Simulation summary

## MnHfF6 (Fm-3m)
HSE06+BSE results
binding energy of the first direct exciton: 2.281 eV
index of refraction at 589 nm (excitons included): 1.413

## monoclinic CrWCu8 (P2/m)
optB88-vdW results
V/N: 12.4 Å3/atom

## rhombohedral GaAl2Ge (R3m)
HISS results
computed band gap Eg: 0.00 eV

## monoclinic Ba2V3O9 (P2_1)
SevenNet-0 (machine-learned potential) results
lowest zone-centre optic mode frequency (negative when imaginary): 48.34 cm-1

## tetragonal BeGaAlSe4 (I-4)
DFT-PBEsol results
Debye temperature derived from elastic moduli: 308.8 K

## monoclinic In3Ga2P4Sb (Cm)
PET-OMAD-S (machine-learned potential) results
E_f: -0.22 eV atom⁻¹

## trigonal Sn2PtSSe5 (P3m1)
r2SCAN+rVV10 results
lowest zone-centre optic mode frequency (negative when imaginary): 20.42 cm-1

## davemaoite (monocalcium silicate) (Pm-3m), (110) biaxial strain, ε∥ = +4.5%, ε⊥ = 0
CHGNet 0.3.0+D3(BJ) (machine-learned potential) results
remark: without LO-TO splitting
highest Γ-point phonon frequency: 633 cm-1